SCAN run on Tl2ReBr6 in C2/m, sheet, 2 layers (remark: not the ground state) finished: electron effective mass = 0.85 electron masses
vdW-DF2 run on BNbO4 in F-43m, No. 216 finished: electron effective mass = 0.65 electron masses
r2SCAN+rVV10 run on ordered MoSe0.5Te1.5 in Cm, No. 8, freestanding sheet, 1-layer finished: electron effective mass = 0.59 electron masses
PBEsol run on Sn2BaTe3 in C2/c, No. 15 finished: electron effective mass = 0.16 electron masses
r2SCAN run on AuCoF6 in P-1 (remark: doubtful) finished: electron effective mass = 3.01 electron masses
PBEsol run on InAl4As3Sb2 in C2 (remark: doubtful) finished: electron effective mass = 0.08 electron masses
SOGGA run on ordered Sn2.5Si0.5N4 in R-3m, No. 166 finished: electron effective mass = 0.13 electron masses
sX-LDA run on Sb4S2SeTe3 in Cm, No. 8, freestanding sheet, 1-layer finished: electron effective mass = 0.14 electron masses
r2SCAN run on MgSc2MnO6 in R-3 (remark: doubtful) finished: electron effective mass = 2.90 electron masses
r2SCAN run on In2Ga6As7Sb in Cm, No. 8 finished: electron effective mass = 0.03 electron masses
LDA run on RhBiBr6 in C2, No. 5 finished: electron effective mass = 1.50 electron masses
mTASK run on ordered MoS0.5Te1.5 in Pmn21, No. 31, freestanding sheet, 2-layer finished: electron effective mass = 0.54 electron masses
vdW-DF2 run on NiPt3O8 in R-3m, No. 166, freestanding sheet, 1-layer finished: electron effective mass = 3.76 electron masses
PBEsol run on FrLi2P in Pmmn finished: electron effective mass = 0.18 electron masses
MS-B86bl run on RbNaLiAsCl6 in R3 (remark: doubtful) finished: electron effective mass = 1.68 electron masses
LDA run on GeSeS in Pc finished: electron effective mass = 0.58 electron masses
PBEsol run on CdMg2HgTe4 in Cm, No. 8 finished: electron effective mass = 0.06 electron masses
WC run on GaPt2Ti2Sb in I-42d, No. 122 (remark: doubtful) finished: electron effective mass = 0.62 electron masses
rev-vdW-DF2 run on ordered SrTe0.75Se1.25 in P1, No. 1 (remark: doubtful: the gap is so narrow that the bands may be inverted) finished: electron effective mass = 0.15 electron masses
GAM run on Ga3AlSeTe5 in Cm finished: electron effective mass = 0.17 electron masses
LDA run on As2Se3 in P-3m1, No. 164, freestanding sheet, 3-layer finished: electron effective mass = 0.09 electron masses
r2SCAN run on InNaFr2F6 in Fm-3m, No. 225 finished: electron effective mass = 0.47 electron masses
PBEsol run on In2Cd2Li2Te5Se in P1, No. 1 finished: electron effective mass = 0.13 electron masses
LDA run on H4NI in P4/nmm, sheet, 2 layers finished: electron effective mass = 0.38 electron masses